Simulation summary

At the r2SCAN level, Mo$_{2}$CdCaO$_{8}$ (I-4, no. 82) shows a calculated minimum direct band gap of 3.174 eV.